Ni$_6$Ge$_2$B (space group P-62m) by DFT (r2SCAN) => magnetic moment per atom 0.00 μ_B/atom